Simulation summary

amorphous HfO2 with 6.7 OH per nm², reaction O-H* + Si(nPr)Cl3 → O-Si(nPr)Cl2* + HCl (Si(nPr)Cl3 = trichloro(propyl)silane), 1.19 nm² cell by optB88-vdW//r²SCAN+rVV10 (remark: r2SCAN+rVV10 missed its lab check on barriers; a higher saddle may lie on the way; one patch of a glass that a learned potential made; other bonds change too; the saddle may be that of another motion) → E$_{TS}$ relative to the separated reactants -0.59 eV, highest barrier measured from an on-path minimum 0.79 eV